DFT results

Calculations on tetragonal InAl4AsSb4 (I-4) (at a pressure of 1 GPa) with PBEsol yield a bulk modulus B_0 of 59 GPa.
With PBEsol, we obtain for cubic Zr4B3C (Pm-3m) a bulk modulus B_0 of 184 GPa.
With PBEsol, we obtain for orthorhombic MgPt2 (Pnma) a bulk modulus B_0 of 180 GPa.
With PBEsol, we obtain for rhombohedral W4C3 (R-3m) (using the V4C3 cell parameters) a bulk modulus B_0 of 683 GPa.
With PET-OMAD-S (machine-learned potential), we obtain for Cs2KRbS6 (Cm) a bulk modulus B_0 of 16 GPa.
Calculations on Ir4Zn3In3 (P2/m) with r2SCAN yield a bulk modulus B_0 of 154 GPa.
Calculations on trigonal Cr4Cd2CAs (P-3m1) with PBEsol (remark: not the ground state; doubtful) yield a bulk modulus B_0 of 164 GPa.
Calculations on tetragonal NbCo4Al5 (P4/mmm) with PET-OMat-S (machine-learned potential) yield a bulk modulus B_0 of 167 GPa.
Calculations on rhombohedral MgMn4S3Se2 (R3m) with PBEsol (remark: not the ground state) yield a bulk modulus B_0 of 46 GPa.
Calculations on tetragonal Ni2Cu2Al3 (I4mm) with PET-OMat-S (machine-learned potential) yield a bulk modulus B_0 of 142 GPa.
Calculations on tetragonal MgZrRuRh (P-42m) with PBEsol yield a bulk modulus B_0 of 163 GPa.
With HSE06, we obtain for Sr2PtNi3 (R-3m) a bulk modulus B_0 of 90 GPa.
With HSE06, we obtain for AuInS2 (P42/m) a bulk modulus B_0 of 7 GPa.
With PET-OMat-S+D3(BJ) (machine-learned potential), we obtain for AlSI (P21/m) a bulk modulus B_0 of 14 GPa.
Calculations on tetragonal Rb2Cd2PBi (P4mm) with PBEsol yield a bulk modulus B_0 of 23 GPa.
With PBEsol, we obtain for orthorhombic PbMgSn2Se4 (Cmmm) a bulk modulus B_0 of 57 GPa.
Calculations on tetragonal CsNa2AsO4 (I-42m) with MACE-MPA-0+D3(BJ) (machine-learned potential) yield a bulk modulus B_0 of 46 GPa.
With MEAM (force field), we obtain for MnCoNi4 (Pmmm) a bulk modulus B_0 of 189 GPa.
With HSE06, we obtain for ScIrPdB2 (I-4m2) a bulk modulus B_0 of 235 GPa.
With HSE06, we obtain for rhombohedral BaTiP2 (R-3m) (using the BaHfP2 cell parameters) a bulk modulus B_0 of 54 GPa.
Calculations on monoclinic YS2 (C2/m) with r2SCAN yield a bulk modulus B_0 of 76 GPa.
Calculations on hexagonal HfNbGaC (P-6m2) with PBEsol yield a bulk modulus B_0 of 174 GPa.
Calculations on cubic Cs2NpBr6 (Fm-3m) with r2SCAN (remark: not the ground state; doubtful) yield a bulk modulus B_0 of 11 GPa.
Calculations on hexagonal Sc3CoGa (P63/mmc) with MACE-MPA-0 (machine-learned potential) yield a bulk modulus B_0 of 74 GPa.